{"compound": "Ra2BiScO6", "space_group": "Fm-3m", "method": "DFT-r2SCAN", "conduction-band effective mass [m₀]": 0.55}
{"compound": "Rb3LiPb4", "space_group": "Cmcm", "method": "r²SCAN shifted to the HSE06 gap", "refractive index in the long-wavelength limit": 3.75, "ion-clamped dielectric constant": 14.0, "index of refraction at 589 nm": 3.64, "birefringence in the long-wavelength limit": 0.550, "birefringence (λ = 589 nm)": 1.166, "photon energy at which the direct absorption coefficient reaches 1 μm⁻¹ [eV]": 0.86}
{"compound": "Cs3Cu3As2", "space_group": "R-3m", "method": "r²SCAN+rVV10 shifted to the HSE06 gap", "ordinary-ray index of refraction at a wavelength of 589 nm": 3.15, "RI at 589 nm (along c)": 2.96}
{"compound": "TaNiGa", "space_group": "F-43m", "method": "DFT-HSE06", "calculated minimum direct energy gap [eV]": 0.46, "calculated band gap including spin-orbit coupling [eV]": 0.28, "calculated direct band gap with SOC [eV]": 0.28}
{"compound": "HfZrPd4Ga2", "space_group": "P-6m2", "method": "DFT-r2SCAN", "5d orbital population per Hf atom (occupied states)": 2.7, "occupied Hf 5d band centre relative to E_F [eV]": -2.65, "4d orbital population per Zr atom (occupied states)": 2.8, "occupied Zr 4d band centre relative to E_F [eV]": -2.42, "4d orbital population per Pd atom (occupied states)": 9.2, "occupied Pd 4d band centre relative to E_F [eV]": -3.78}
{"compound": "RbLiZnTe2", "space_group": "I-4m2", "method": "r²SCAN+rVV10", "conduction-band effective mass [m₀]": 0.22}
{"compound": "LaNiCu2", "space_group": "R3m", "method": "DFT-r2SCAN", "remark": "metallic, and in good metals electrons carry most of the heat", "carrier thermal conductivity at 300 K according to the Wiedemann–Franz law [W/(m K)]": 28, "B/G": 3.17, "P-wave velocity V_P [km s⁻¹]": 4.09, "transverse speed of sound [km s⁻¹]": 1.93, "mean sound velocity v_m [km s⁻¹]": 2.17, "characteristic Debye temperature Θ [K]": 247, "minimum lattice thermal conductivity [W/(m K)]": 0.65}
{"compound": "MgTiZnIn", "space_group": "Pmmm", "method": "DFT-r2SCAN", "remark": "metallic, and in good metals electrons carry most of the heat", "B/G": 1.47, "P-wave velocity V_P [km s⁻¹]": 5.12, "transverse speed of sound [km s⁻¹]": 3.06, "mean sound velocity v_m [km s⁻¹]": 3.39, "characteristic Debye temperature Θ [K]": 384, "minimum lattice thermal conductivity [W/(m K)]": 0.91}
{"compound": "K3Bi3PuS8", "space_group": "R-3m", "method": "r²SCAN+rVV10 shifted to the HSE06 gap", "refractive index in the long-wavelength limit": 2.52, "ion-clamped dielectric constant": 6.37, "index of refraction at 589 nm": 2.75, "birefringence in the long-wavelength limit": 0.248, "birefringence (λ = 589 nm)": 0.394, "photon energy at which the direct absorption coefficient reaches 1 μm⁻¹ [eV]": 1.91}
{"compound": "Ti4ZnSnN2", "space_group": "P-6m2", "method": "DFT-r2SCAN", "EFG V_zz (N) [×10²¹ V/m²]": -0.02}
{"compound": "Mn3RhPt4", "space_group": "Cmmm", "method": "DFT-r2SCAN", "3d orbital population per Mn atom (occupied states)": 5.5, "occupied Mn 3d band centre relative to E_F [eV]": -3.02, "4d orbital population per Rh atom (occupied states)": 8.4, "occupied Rh 4d band centre relative to E_F [eV]": -2.30, "5d orbital population per Pt atom (occupied states)": 9.0, "occupied Pt 5d band centre relative to E_F [eV]": -3.52}
{"compound": "YRu", "space_group": "P6_3/mmc", "method": "DFT-r2SCAN", "product of resistivity and electron mean free path along the least favourable axis [×10⁻¹⁶ Ω m²]": 41.4}
{"compound": "Sr3Tl5", "space_group": "Cmcm", "method": "DFT-r2SCAN", "L* (CIELAB colour)": 85, "redness (a*)": 1, "color parameter b*": 4, "C*": 4}
{"compound": "NbCoRu2", "space_group": "Amm2", "method": "DFT-r2SCAN", "cell volume per atom [Å³ per atom]": 13.9}
{"compound": "La4Ag3Si", "space_group": "P4/mmm", "method": "DFT-r2SCAN", "⟨V_Bader⟩(La) [Å3]": 24.5, "⟨V_Bader⟩(Ag) [Å3]": 30.6, "⟨V_Bader⟩(Si) [Å3]": 28.6}
{"compound": "GeSiCl", "space_group": "P-3m1", "method": "r²SCAN+rVV10", "cell volume per atom [Å³ per atom]": 24.2}